First-principles data

Compound; Symmetry; Theory; Computed bandgap energy [eV]
LuO₄Ta; P2/c; G0W0 with spin-orbit coupling; 6.53
La₂O₉W₂; P1̄; HSE06; 4.63
As₂O₆Pb; P3̄1m; HSE06; 3.86
GeInTe₃; P3̄1m; DD-RSH-CAM with spin-orbit coupling; 0.87